DFT results

hexagonal BaTiSe₃ (space group P6₃/mmc) | r²SCAN+rVV10 | formation energy: -1.77 eV per atom
tetragonal Mo₂Si₃ (space group I4/mmm) | r²SCAN | formation energy: -0.25 eV per atom
ScZr (space group Pm-3m) | r²SCAN | formation energy: 0.18 eV per atom
trigonal Be₂(SCN)₂S (space group P-3m1) | r²SCAN+rVV10 | formation energy: -0.15 eV per atom
hexagonal LiLaI₂ (space group P-6m2) | r²SCAN | formation energy: -1.28 eV per atom
Rb3V5O14 (space group P31m) | r²SCAN+rVV10 | formation energy: -2.58 eV per atom
orthorhombic Sr₅Pb₃TeBr₁₄ (space group Imm2) | HSE06+D3 | formation energy: -1.83 eV per atom
Li3Pt2Sb2 (space group P-4m2) | r²SCAN | formation energy: -0.71 eV per atom
monoclinic RuPdP₆ (space group C2/m) | r²SCAN | formation energy: -0.47 eV per atom
orthorhombic BaZnSe₂ (space group Cmc2₁) | r²SCAN | formation energy: -1.58 eV per atom
Th2AsO3 (space group I4/mmm) | r²SCAN | formation energy: -3.41 eV per atom
monoclinic Hf₂GeN₂I₄ (space group Pm) | r²SCAN+D4 | formation energy: -1.17 eV per atom